With r2SCAN+rVV10, we obtain for orthorhombic antipolar HfO2 (space group No. 61, Pbca) containing titanium on 6.25% of its cation sites (clamped to the polar phase's (001) plane at -3% biaxial strain, in its own lowest orientation, one quasi-random Hf30Ti2O64 cell) an average Bader charge of Ti of 2.36 e, an average Bader charge of Hf of 2.73 e and an average Bader charge of O of -1.35 e.

Calculations on Ti-doped tetragonal Hf0.5Zr0.5O2 (P42/nmc) with 6.25% of the cation sites substituted (clamped to the polar phase's (111) plane at -3% biaxial strain, in its own lowest orientation, one quasi-random Hf15Zr15Ti2O64 cell) with r2SCAN+rVV10 (remark: the tetragonal cell is distorted, and is tetragonal only on average) yield an average Bader charge of Ti of 2.35 e, an average Bader charge of Hf of 2.72 e, an average Bader charge of Zr of 2.68 e and an average Bader charge of O of -1.34 e.